Simulation summary

Formula & System & Method & Density of states within about 0.2 eV of the Fermi level [states/eV per atom] & Spin polarisation near the Fermi level [%] & Largest spin moment on one atom [μB] \\
\hline
(1 1 1)-oriented L12 Pt$_3$Co surface & 8.8 Å thick film & SCAN+rVV10 & 0.854 & -14.50 & 2.292 \\